trigonal Pt₃SeS₃Te₂ (space group P3m1), +1.2% biaxial strain in the (0001) plane
functional: DFT-LDA
computed band gap: 0.00 eV